DFT results

scheelite-type ZnCaF4 by DFT-HSE06 → calculated energy band gap 7.76 eV